Simulation summary

| Compound | Space group | Case | Method | Remark | Result |
|---|---|---|---|---|---|
| rutile SnO2 | P42/mnm | Se on O's site, neutral, Se relaxed off the site, averaged over directions | r2SCAN + T-matrix and Boltzmann transport | this method missed its lab check | critical defect concentration for a 10% drop in κ$_{L}$ at 300 K 1.8e+19 per cm³; critical defect concentration for a 50% drop in κ$_{L}$ at 300 K 2.8e+20 per cm³ |
| wurtzite ZnO | P63mc | Mo on Zn's site, charge +3, 1 unpaired electron, no free-carrier scattering, averaged over directions | r2SCAN + T-matrix and Boltzmann transport | this method missed its lab check on dopants that give free carriers; the defect's scattering is probably a little low; leaves out scattering by the defect's spin or reorientation | critical defect concentration for a 10% drop in κ$_{L}$ at 300 K 4.9e+18 per cm³; critical defect concentration for a 50% drop in κ$_{L}$ at 300 K 8.1e+19 per cm³ |
| C | Fd-3m | Ir on C's site, charge -1, no free-carrier scattering | r2SCAN + T-matrix and Boltzmann transport | this method missed its lab check on dopants that give free carriers | critical defect concentration for a 10% drop in κ$_{L}$ at 300 K 8.6e+17 per cm³; critical defect concentration for a 50% drop in κ$_{L}$ at 300 K 1.2e+19 per cm³ |
| magnesium monoxide | Fm-3m | $\mathrm{As_{Mg}}$, uncharged, spin magnetic moment 1 μ$_{B}$ | HSE06 (partly with r2SCAN force constants) + T-matrix and Boltzmann transport | the same calculation in r2SCAN missed its lab check; leaves out scattering by the defect's spin or reorientation | critical defect concentration for a 10% drop in κ$_{L}$ at 300 K 1.9e+19 per cm³; critical defect concentration for a 50% drop in κ$_{L}$ at 300 K 2.7e+20 per cm³ |
| monoclinic zirconium(IV) oxide | P2$_{1}$/c | vacant Zr lattice site, q = -4, without phonon-carrier scattering, orientational average | HSE06 (partly with r2SCAN force constants) + T-matrix and Boltzmann transport | the same calculation in r2SCAN missed its lab check on dopants that give free carriers; the defect's scattering is probably a little low; the change in the bonds probably reaches beyond the atoms calculated; the host's anharmonic force constants fit less well than usual; a lower structure may have been missed; this charge state may not be the stable one | critical defect concentration for a 10% drop in κ$_{L}$ at 300 K 1.9e+19 per cm³; critical defect concentration for a 50% drop in κ$_{L}$ at 300 K 2.9e+20 per cm³ |
| wurtzite gallium mononitride | - | $\mathrm{Pd_{Ga}}$, neutral charge state, spin moment 3 μ$_{B}$, orientationally averaged | HSE06 (partly with r2SCAN force constants) + T-matrix and Boltzmann transport | the same calculation in r2SCAN missed its lab check; leaves out scattering by the defect's spin or reorientation | critical defect concentration for a 10% drop in κ$_{L}$ at 300 K 7.4e+18 per cm³; critical defect concentration for a 50% drop in κ$_{L}$ at 300 K 1.3e+20 per cm³ |
| monoclinic hafnium(IV) oxide | - | $\mathrm{Co_{Hf}}$, orientation-averaged, defect charge -2, spin moment 3 μ$_{B}$, neglecting scattering by free electrons and holes | r2SCAN + T-matrix and Boltzmann transport | this method missed its lab check on dopants that give free carriers; the defect's scattering is probably a little low; leaves out scattering by the defect's spin or reorientation; the host's anharmonic force constants fit less well than usual | critical defect concentration for a 10% drop in κ$_{L}$ at 300 K 6.6e+19 per cm³; critical defect concentration for a 50% drop in κ$_{L}$ at 300 K 9.6e+20 per cm³ |
| 3C-carborundum | - | $\mathrm{Mn_{i}}$, defect charge +1, carrier-phonon scattering not included | HSE06 (partly with r2SCAN force constants) + T-matrix and Boltzmann transport | the same calculation in r2SCAN missed its lab check on dopants that give free carriers; the defect's scattering is probably a little low; may not be converged in the phonon mesh | critical defect concentration for a 10% drop in κ$_{L}$ at 300 K 7.1e+18 per cm³; critical defect concentration for a 50% drop in κ$_{L}$ at 300 K 1e+20 per cm³ |
| α-gallium sesquioxide | - | $\mathrm{Mg_{i}}$, q = +2, without phonon-carrier scattering, orientational average | HSE06 (partly with r2SCAN force constants) + T-matrix and Boltzmann transport | the same calculation in r2SCAN missed its lab check on dopants that give free carriers; the defect's scattering is probably a little low | critical defect concentration for a 10% drop in κ$_{L}$ at 300 K 4.6e+19 per cm³; critical defect concentration for a 50% drop in κ$_{L}$ at 300 K 8.3e+20 per cm³ |
| diamond-cubic germanium | Fd-3m | $\mathrm{Ni_{Ge}}$, uncharged | r2SCAN + T-matrix and Boltzmann transport | this method missed its lab check; rough, as its electronic state depends on the k-points | critical defect concentration for a 10% drop in κ$_{L}$ at 300 K 8.5e+17 per cm³; critical defect concentration for a 50% drop in κ$_{L}$ at 300 K 3.6e+19 per cm³ |
| beta-trisilicon tetranitride | P6$_{3}$/m | $\mathrm{S_{N}}$, N position 2c on the triad axis, defect charge -1, carrier–phonon scattering omitted, orientation-averaged | HSE06 (partly with r2SCAN force constants) + T-matrix and Boltzmann transport | the same calculation in r2SCAN missed its lab check on dopants that give free carriers; the defect's scattering is probably a little low; this method makes the pure crystal's conductivity far too high; a defect's relative effect may be much too large | critical defect concentration for a 10% drop in κ$_{L}$ at 300 K 6.3e+18 per cm³; critical defect concentration for a 50% drop in κ$_{L}$ at 300 K 9.9e+19 per cm³ |
| zinc-blende gallium(III) antimonide | - | $\mathrm{Sn_{Sb}}$, defect charge -1, carrier-phonon scattering not included | r2SCAN + T-matrix and Boltzmann transport | this method missed its lab check on dopants that give free carriers; the defect's scattering is probably a little low | critical defect concentration for a 10% drop in κ$_{L}$ at 300 K 9.9e+19 per cm³ |
| bromellite (beryllium monoxide) | - | $\mathrm{Sb_{Be}}$, q = +3, without phonon-carrier scattering, orientational average | r2SCAN + T-matrix and Boltzmann transport | this method missed its lab check on dopants that give free carriers; the defect's scattering is probably a little low; its structure depends on the supercell's size | critical defect concentration for a 10% drop in κ$_{L}$ at 300 K 3e+18 per cm³; critical defect concentration for a 50% drop in κ$_{L}$ at 300 K 3.7e+19 per cm³ |
| AlSb | F-43m | H on Sb's site, neutral, H relaxed off the site, like an interstitial beside a vacancy | PBEsol (partly with r2SCAN force constants) + T-matrix and Boltzmann transport | the same calculation in r2SCAN missed its lab check; rough, as an atom is too loosely held to be harmonic | critical defect concentration for a 10% drop in κ$_{L}$ at 300 K 4.3e+17 per cm³; critical defect concentration for a 50% drop in κ$_{L}$ at 300 K 9.4e+18 per cm³ |
| ZnInGaO4 | R3m | Sb on In's site, ordered model, charge +2, no free-carrier scattering, averaged over directions | HSE06 (partly with r2SCAN force constants) + T-matrix and Boltzmann transport | the same calculation in r2SCAN missed its lab check on dopants that give free carriers; the defect's scattering is probably a little low; the real, disordered material conducts heat much less well | critical defect concentration for a 10% drop in κ$_{L}$ at 300 K 1e+20 per cm³ |